Computed values

With r²SCAN+rVV10 and r²SCAN, we obtain for ReTe$_2$ (P-1, triclinic) a m$_{pol}$ (holes) of 0.65 m_e.
With r²SCAN+SOC, we obtain for TaNbFe (I4mm, tetragonal) a Nb orbital moment for magnetization along the c axis of -0.039 μ_B and a local orbital moment on Nb for spin quantisation along the a axis of -0.043 μ_B.
Calculations on Ba$_3$ScIrO$_6$ (R-3c, rhombohedral) with r2SCAN meta-GGA yield an Ir-site V$_{zz}$ of 3.35 ×10²¹ V/m², a η of the EFG at Ir of 0.00, an Ir quadrupolar coupling constant C$_Q$ (absolute value) of 66.1 MHz and a highest Ir NQR frequency of 33.1 MHz.
Calculations on Cu3MnSe2S2 (C2) with r2SCAN meta-GGA yield an RMS atomic displacement (Se, a axis, 298 K) of 0.123 Å, an rms displacement of Se along the b axis at 298 K of 0.123 Å, an rms displacement of Se along c at 298 K of 0.122 Å, an RMS atomic displacement (S, a axis, 298 K) of 0.126 Å, an rms displacement of S along the b axis at 298 K of 0.125 Å and an rms displacement of S along c at 298 K of 0.125 Å.
With r2SCAN meta-GGA, we obtain for Pt2ZrAl (Pnma) a Pt-site V$_{zz}$ of -15.7 ×10²¹ V/m² and a η of the EFG at Pt of 0.46.
Calculations on FeNiRh2 (P4/mmm) with r²SCAN+SOC yield a magnetocrystalline anisotropy constant of 1.19 MJ/m³, a magnetocrystalline anisotropy energy of 0.19 meV per magnetic atom, a magnetic anisotropy field H$_K$ of 2.4 T, a magnetic hardness parameter κ of 0.97 and an upper limit of the energy product of 314 kJ/m³.
Calculations on Ca$_3$AsN(100) [Pnma]/CuRhO$_2$(10-14) [R-3m] with r²SCAN+rVV10 yield a work per unit area to separate the interface into two free surfaces of 1.76 J m⁻².
With r2SCAN meta-GGA, we obtain for 197Au Mössbauer spectroscopy of AuInP$_2$ (C2/m, monoclinic) a quadrupole splitting ΔE$_Q$ of Au of -3.95 mm/s, an Au-site V$_{zz}$ of -36.9 ×10²¹ V/m² and a η of the EFG at Au of 0.23.
Calculations on Rb$_2$CoPdO$_4$ (Amm2, orthorhombic) with r²SCAN+SOC yield a Co orbital moment for magnetization along the c axis of 0.077 μ_B and a Co orbital moment for magnetization along the b axis of 0.024 μ_B.
Calculations on SrIr2Ga3 (Cmcm) with r2SCAN meta-GGA yield an Ir quadrupolar coupling constant C$_Q$ (absolute value) of 426 MHz and a highest Ir NQR frequency of 213 MHz.
With r²SCAN+rVV10, we obtain for WOF$_4$ (I4, tetragonal) an rms vibrational amplitude of tungsten along a single axis at T = 298 K of 0.099 Å, an rms vibrational amplitude of oxygen along a single axis at T = 298 K of 0.127 Å and an rms vibrational amplitude of fluorine along a single axis at T = 298 K of 0.139 Å.
Calculations on CsAg2AuTe2 (C2/m, No. 12) with r²SCAN+rVV10 yield an Au quadrupolar coupling constant C$_Q$ (absolute value) of 305 MHz and a highest Au NQR frequency of 153 MHz.
With DD-RSH-CAM, we obtain for N on S's site in Ag2GeTeS2 (Imm2) a (-1/0) level relative to the valence band maximum of 0.45 eV and a (-1/0) level's depth below the conduction band minimum of 0.81 eV.
Calculations on Zr$_2$Co$_3$Cu$_4$ (Fmmm, orthorhombic) with r²SCAN+SOC yield a magnetocrystalline anisotropy constant of 0.076 MJ/m³, a magnetocrystalline anisotropy energy of 0.019 meV per magnetic atom, a magnetic anisotropy field H$_K$ of 0.55 T, a magnetic hardness parameter κ of 0.88 and an upper limit of the energy product of 24 kJ/m³.
With r²SCAN+SOC, we obtain for MgZrCr (P4/nmm, tetragonal) a Zr orbital moment for magnetization along the c axis of -0.019 μ_B, a Cr orbital moment for magnetization along the c axis of -0.019 μ_B, a local orbital moment on Zr for spin quantisation along the a axis of -0.013 μ_B and a local orbital moment on Cr for spin quantisation along the a axis of -0.018 μ_B.
Calculations on holes in GaAlSbAs (R3m) with HSE06+SOC yield a maximum power factor per unit relaxation time (PF/τ) at room temperature of 3.7 ×10¹⁰ W/(m K² s), a maximum power factor per unit relaxation time (PF/τ) at 600 K of 13 ×10¹⁰ W/(m K² s) and a maximum power factor per unit relaxation time (PF/τ) at 900 K of 26 ×10¹⁰ W/(m K² s).
Calculations on Ni$_8$PtB$_2$ (C2/m, monoclinic) with r2SCAN meta-GGA yield a Pt-site V$_{zz}$ of -3.22 ×10²¹ V/m² and a η of the EFG at Pt of 0.88.
With r²SCAN+SOC, we obtain for Ni$_3$Pt$_4$Cu (Pmma, orthorhombic) a magnetocrystalline anisotropy constant of 0.61 MJ/m³, a magnetocrystalline anisotropy energy of 0.13 meV per magnetic atom, a magnetic anisotropy field H$_K$ of 3.3 T, a magnetic hardness parameter κ of 1.90 and an upper limit of the energy product of 42 kJ/m³.
With HSE06+SOC, we obtain for Pb$_2$O$_3$ (Cmcm, orthorhombic) an intrinsic electron or hole concentration at 900 K of 1.4e+15 cm^-3.
Calculations on ZrAu$_2$Zn$_3$ (P6/mmm, hexagonal) with r2SCAN meta-GGA yield an Au quadrupolar coupling constant C$_Q$ (absolute value) of 138 MHz and a highest Au NQR frequency of 69.0 MHz.
Calculations on NbP$_4$O$_{12}$ (C2/c, monoclinic) (temp. 300 K) with r2SCAN meta-GGA yield a lattice thermal conductivity along the a axis within a single 100 nm grain of 2.4 W/m-K, a single-grain lattice thermal conductivity κ$_l$ (b axis, 100 nm grain) of 1.6 W/m-K and an intragrain lattice thermal conductivity along c for a grain size of 100 nm of 1.5 W/m-K.
With r²SCAN+rVV10, we obtain for Ag$_2$HgSnBr$_6$ (R3, rhombohedral) a Hg-site V$_{zz}$ of 2.91 ×10²¹ V/m², a η of the EFG at Hg of 0.00, a Hg quadrupolar coupling constant C$_Q$ (absolute value) of 27.2 MHz and a highest Hg NQR frequency of 13.6 MHz.
With r2SCAN meta-GGA, we obtain for Y$_2$Au (Cmc2$_1$, orthorhombic) an Au-site V$_{zz}$ of 19.7 ×10²¹ V/m², a η of the EFG at Au of 0.68, an Au quadrupolar coupling constant C$_Q$ (absolute value) of 260 MHz and a highest Au NQR frequency of 140 MHz.
With HSE06+SOC, we obtain for PtS-type PtO a S (undoped, 600 K) of 253 uV/K and a S (undoped, 900 K) of 121 uV/K.